## antipolar Pbca phase of Hf₀.₅Zr₀.₅O₂ with Ba substituted on 6.25% of the cation sites and 3.12% of the O sites vacant for charge compensation, in-plane lattice fixed to the polar phase's (111) plane at +2% biaxial strain, most stable orientation of this phase, one Hf₁₅Zr₁₅Ba₂O₆₂ special quasirandom structure
DFT-r2SCAN results
remark: not checked against measurements; the polar phase is strongly distorted
energy relative to the polar orthorhombic Pca2_1 film: -6.0 meV per formula unit

## an extra O atom in amorphous Hf41Si11N48, in one cell, at the highest saddle of the easiest endless path, with nearby atoms Si 1.61, Hf 2.38, Hf 2.43, Hf 2.52 Å away, without zero-point energy
RPBE on rescaled r²SCAN geometries results
remark: not checked against measurements; an unconverged hop may be higher; for H in metallic glasses such barriers are mostly above the measured ones; a learned potential made the glass
per-atom permeation barrier with respect to gaseous triplet O₂: -1.94 eV
activation energy for diffusion Q_d: 1.82 eV

## amorphous gallium zinc oxide with an atomic Ga:Zn ratio of 1:2, Zn atom (bonded to 4 O; 3.96 Å from the defect) at interstitial H (charge +1; as a hydroxyl; nearest metals Zn at 2.2 Å, Ga at 2.5 Å, Zn at 2.5 Å, Zn at 2.9 Å and Ga at 3.0 Å)
DFT-r2SCAN results
remark: not checked against measurements; a learned potential made the glass; without the cell's charged background, about 0.2 eV higher per unit of positive charge; with the core hole its sign may differ
Zn 1s binding energy shift in the initial-state approximation, relative to the Zn mean in the pristine film: -0.28 eV
ΔE_B(Zn 1s, initial state) with respect to the same site in the defect-free cell: 0.14 eV

## 4H-CSi, phosphorus–chlorine complex (PSi–ClC), 4H polytype, charge -1, spin 1/2, on the hexagonal site of C and the quasi-cubic site of Si, about C1 symmetry, nucleus: Si with 3 C at 1.83 to 1.84 Å and 1 Cl at 2.41 Å, with the most spin
PBEsol on HSE06 geometries results
Voronoi spin population of the atom: 0.243 electrons